[LDA] GaAl3P2Sb2 [Pm] (remark: doubtful): average electron effective mass = 0.37 m_e
[HSE06] AlGa3InP5 [R3m]: calculated VBM–CBM gap = 1.96 eV
[HSE06+BSE] TaAlCaSrO6 [F-43m]: binding energy Eb of the lowest-energy direct exciton = 0.683 eV, refractive index at λ = 589 nm from the Bethe–Salpeter equation = 2.127
[r²SCAN+rVV10+SOC] InGaPSb [Pmn21] (remark: doubtful: it includes the strain energy of another functional's geometry): E_f = -0.24 eV per atom